A neutral Al-on-Cu antisite in TaCuAl2 in P4/mmm (32-atom cell) was studied in HSE, where its average DOS within approximately ±0.4 eV of the Fermi level equals 0.220 states/eV per atom.

Within HISS, a neutral Ti vacancy defect (Vac_Ti) (site 2 of 3) in Ti₅NbO₁₂ in C2/m (36-atom cell) is found to have an average DOS within approximately ±0.4 eV of the Fermi level of 0.243 states/eV per atom.

Within GGA-PBEsol, Fe₁₀ZrSi₂ in C2/m (remark: doubtful: it relaxed to a cell whose proportions differ from the given one's by over 8%) is found to have an average DOS within approximately ±0.4 eV of the Fermi level of 1.001 states/eV per atom, a spin polarization near the Fermi level of -15.11 % and a largest on-site spin moment of 2.135 μ_B.

Within OFR2, substitutional Pd on the Ni site (Pd_Ni) (4-fold site) in Ni₃RhCa₂Sb₄ in C222 (1 in 9) is found to have an average DOS within approximately ±0.4 eV of the Fermi level of 0.580 states/eV per atom.

A neutral Pt vacancy in TaFePt2 in P4/mmm (32-atom cell) was studied in r²SCAN, where its average DOS within approximately ±0.4 eV of the Fermi level equals 0.666 states/eV per atom, its spin polarization near the Fermi level equals -6.30 %, its net spin magnetisation per cell equals 11.97 μ_B and its largest on-site spin moment equals 2.482 μ_B.

A neutral Sc-on-Nb antisite in Ba3ScNb2O9 in P-3m1 (45-atom cell) was studied in HSE (remark: doubtful: the average over energy may be far from the value at the Fermi level itself, and can even change the other way), where its average DOS within approximately ±0.4 eV of the Fermi level equals 0.141 states/eV per atom.

CuNi₃Co₃ in R3m was studied in r²SCAN, where its average DOS within approximately ±0.4 eV of the Fermi level equals 0.908 states/eV per atom, its spin polarization near the Fermi level equals -68.70 % and its largest on-site spin moment equals 1.948 μ_B.

Within GGA-PBEsol, Ta4W4Mo3 in C2/m is found to have an average DOS within approximately ±0.4 eV of the Fermi level of 0.525 states/eV per atom, a Hill shear modulus of 110.0 GPa, a Hill-averaged Young's modulus of 290.7 GPa, a Poisson's ratio from the Hill-averaged bulk and shear moduli of 0.321, a polycrystalline longitudinal elastic wave velocity v_l of 5.059 km/s and a v_t (polycrystal) of 2.597 km/s.

AlCuAg₂Sc₄ in R3̄m was studied in HSE12s, where its average DOS within approximately ±0.4 eV of the Fermi level equals 0.579 states/eV per atom.

Substitutional Ru on the Ir site (Ru_Ir) in Ir₂UGe₂ in I4/mmm (1 in 10) was studied in LDA (remark: not the ground state), where its average DOS within approximately ±0.4 eV of the Fermi level equals 1.636 states/eV per atom, its spin polarization near the Fermi level equals 63.88 %, its net spin magnetisation per cell equals 10.45 μ_B and its largest on-site spin moment equals 1.874 μ_B.

A neutral Ta vacancy defect (Vac_Ta) (site 1 of 2) in Ta₂Hf₃S₅Se₅ in P3m1 (45-atom cell) was studied in HISS, where its average DOS within approximately ±0.4 eV of the Fermi level equals 0.163 states/eV per atom.

Nb₂PtS₄Se₂ in C2/m was studied in optB88-vdW, where its average DOS within approximately ±0.4 eV of the Fermi level equals 0.171 states/eV per atom.

A neutral Ag vacancy defect (Vac_Ag) in Ag₂Ca in Imma (24-atom cell) was studied in HSE, where its average DOS within approximately ±0.4 eV of the Fermi level equals 0.368 states/eV per atom.

Within r²SCAN, substitutional Pb on the Cu site (Pb_Cu) in Cu₂GeS₃ in Imm2 (1 in 10) is found to have an average DOS within approximately ±0.4 eV of the Fermi level of 0.171 states/eV per atom.

Substitutional Sn on the Si site (Sn_Si) in Ti₄SiN₃ in P6₃/mmc (16.7% Sn) was studied in GGA-PBEsol, where its average DOS within approximately ±0.4 eV of the Fermi level equals 0.458 states/eV per atom.

Substitutional Ta on the In site (Ta_In) in InTe-II (1 in 16) was studied in r²SCAN, where its average DOS within approximately ±0.4 eV of the Fermi level equals 0.417 states/eV per atom.